Simulation summary

Formula, Symmetry, Case, Functional, Remark, Result, observed
Hf3Zr3NbN8, R-3m, -, DFT-r2SCAN, -, cell length a 6.372 Å; lattice parameter c 15.67 Å, -
LaRhSb2, C2/m, "neutral La vacancy (VLa), 32-atom host supercell", DFT-PBEsol, -, average DOS within approximately ±0.4 eV of the Fermi level 0.679 states/eV per atom, -
B1 SrS, -, -, DFT-PBEsol, -, static relative permittivity 11.5, static permittivity 9.4
TaWC2, P-6m2, "(11-20) surface plane, thickness t = 4.4 Å", DFT-HSE06, -, vacuum work function 4.34 eV, -
Ca3Mg2In3, Immm, "(010) surface, 4.9 Å film", DFT-PBEsol, doubtful, average DOS within approximately ±0.2 eV of the Fermi level 0.480 states/eV per atom, -
3C-SiC, F-43m, -, MVS, -, calculated maximum gap around the Fermi energy 1.846 eV; calculated E_gap (HOMO-LUMO) 1.846 eV, "band gap 2.39 eV (cubic, 300 K)"
Ti4BiN2S, P-6m2, "(11-20) surface plane, thickness t = 4.8 Å", DFT-PBEsol, -, vacuum work function 3.83 eV, -
CaPd4Ge2, P42/mnm, -, DFT-HSE06, doubtful: it includes the strain energy of another functional's geometry, ΔE_f -0.78 eV per atom, -
Ga3Al5N7As, Cm, "neutral Ga vacancy (VGa) (site 1 of 3), 32-atom host supercell", DFT-HSE06, -, average DOS within approximately ±0.4 eV of the Fermi level 0.046 states/eV per atom, -
MgPt4Pd4, I4/mmm, "(100) surface plane, thickness t = 8.3 Å", DFT-r2SCAN, -, vacuum work function 4.95 eV, -
Na3Mg2BiO6, C2/m, "Cd on the Na site (CdNa) (site 1 of 2), 1 out of 12", DFT-HSE06, doubtful, calculated maximum gap around the Fermi energy 3.002 eV, -
BaMnP2Se8, P-3, "(11-20) surface, 9.1 Å film", DFT-HSE06, doubtful, E_vac − E_VBM 5.83 eV, -